| Crystal | Case | Functional | Remark | Result |
|---|---|---|---|---|
| few-layer MoS2 (N = 3) in the AbA BaB AbA configuration | sites lettered from the bottom, anions in capitals | optB86b-vdW | not checked against measurements | lattice constant (fixed at the lone layer's) 3.161 Å; interlayer binding energy (per interface) 25.30 meV/Å²; electrostatic potential step (vacuum above minus below) 0.0 mV; out-of-plane 2D polarization (positive upward) 0.000 pC/m |
| an α-In2Se3-type monolayer of In2S3 | at +1% biaxial strain, relaxed from a polar start, fourfold metal below and sixfold above | r2SCAN+rVV10 | not checked against measurements | lattice constant 3.908 Å; thickness between its outer atomic planes 6.31 Å; height of the middle anion above the metals' mean 0.383 Å; out-of-plane 2D polarization (positive upward) -14.35 pC/m; electrostatic potential step (vacuum above minus below) -1.621 V; mean in-plane 2D stress (positive if tensile) 1.16 N/m |
| AbA-BcB-CbC-BaB-stacked 4-layer WSe2 | sites lettered from the bottom, anions in capitals | LDA | not checked against measurements | lattice constant (fixed at the lone layer's) 3.252 Å; electrostatic potential step (vacuum above minus below) -132.4 mV; out-of-plane 2D polarization (positive upward) -1.172 pC/m |
| a parallel bilayer of MoSe2 sliding from AbA BcB to AbA CaC stacking | sites lettered from the bottom, anions in capitals | optB86b-vdW | not checked against measurements | lattice constant (fixed at the lone layer's) 3.291 Å; change in the electrostatic potential step (vacuum above minus below) 104.5 mV; switchable 2D polarization (half the magnitude of the change in the vertical dipole per area) 0.463 pC/m; 2D elastic constant C11 of one layer 116.4 N/m; 2D elastic constant C12 of one layer 25.3 N/m |
| 5-layer stack of WS2 in AbA CaC AbA CaC AcA stacking | sites lettered from the bottom, anions in capitals | LDA | not checked against measurements | lattice constant (fixed at the lone layer's) 3.131 Å; electrostatic potential step (vacuum above minus below) 79.7 mV; out-of-plane 2D polarization (positive upward) 0.706 pC/m |
| 5-layer stack of BN in Ab Bc Ca Ac Cb stacking | sites lettered from the bottom, anions in capitals | optB86b-vdW | not checked against measurements | lattice constant (fixed at the lone layer's) 2.510 Å; interlayer binding energy (per interface) 25.48 meV/Å²; electrostatic potential step (vacuum above minus below) 432.7 mV; out-of-plane 2D polarization (positive upward) 3.831 pC/m |
| a stack of WSe2, MoSe2 and WSe2 (bottom to top) in AbA BaB AbA stacking | sites lettered from the bottom, anions in capitals, strained to a common lattice | optB86b-vdW | not checked against measurements | lattice constant 3.295 Å; interlayer binding energy (per interface) 25.38 meV/Å²; electrostatic potential step (vacuum above minus below) 0.0 mV; out-of-plane 2D polarization (positive upward) 0.000 pC/m |
| a 6-layer stack of H-MoTe2 in AbA BcB AbA BcB AbA BcB stacking | sites lettered from the bottom, anions in capitals | optB86b-vdW | not checked against measurements | lattice constant (fixed at the lone layer's) 3.518 Å; interlayer binding energy (per interface) 24.94 meV/Å²; electrostatic potential step (vacuum above minus below) -56.7 mV; out-of-plane 2D polarization (positive upward) -0.502 pC/m |
| an antiparallel bilayer of HfS2 sliding from AbC AcB to AbC BaC stacking | sites lettered from the bottom, anions in capitals | LDA | not checked against measurements | lattice constant (fixed at the lone layer's) 3.564 Å; change in the electrostatic potential step (vacuum above minus below) -140.7 mV; switchable 2D polarization (half the magnitude of the change in the vertical dipole per area) 0.623 pC/m; sliding barrier 10.53 meV per unit cell; sliding barrier per area 0.957 meV/Å²; peak interlayer shear stress 236 MPa |
| a 6-layer stack of InSe in AbbA BccB CaaC AbbA BccB CaaC stacking | sites lettered from the bottom, anions in capitals | LDA | not checked against measurements | lattice constant (fixed at the lone layer's) 3.951 Å; electrostatic potential step (vacuum above minus below) -48.0 mV; out-of-plane 2D polarization (positive upward) -0.425 pC/m |
| two-quintuple-layer α-In2Se3 slab (tetrahedral sides adjoining the van der Waals gap) during interlayer slip from AcBbA-BcCaB to AcBbA-CaAbC | at -4% biaxial strain, sites lettered from the bottom, anions in capitals | r2SCAN+rVV10 | not checked against measurements; a layer's own planes slip at some shifts, so it may keep its form only by symmetry | lattice constant (fixed at the lone layer's with this strain) 3.867 Å; change in the electrostatic potential step (vacuum above minus below) 16.5 mV; switchable 2D polarization (half the magnitude of the change in the vertical dipole per area) 0.073 pC/m; interlayer binding energy 15.64 meV/Å²; peak interlayer shear stress 255 MPa |
| stack of MoS2, MoS2 and WS2 (bottom to top) in AbA CaC BcB stacking | sites lettered from the bottom, anions in capitals, strained to a common lattice | LDA | not checked against measurements | lattice constant 3.124 Å; electrostatic potential step (vacuum above minus below) 207.3 mV; out-of-plane 2D polarization (positive upward) 1.835 pC/m |
| PtSe2 bilayer with antiparallel layers shifting laterally from AbC AcB to AbC BaC stacking order | under a vertical pressure of 2 GPa, sites lettered from the bottom, anions in capitals | optB86b-vdW | not checked against measurements | lattice constant (fixed at the lone layer's) 3.710 Å; change in the electrostatic potential step (vacuum above minus below) -214.7 mV; switchable 2D polarization (half the magnitude of the change in the vertical dipole per area) 0.950 pC/m; 2D elastic constant C11 of one layer 72.1 N/m; 2D elastic constant C12 of one layer 20.2 N/m |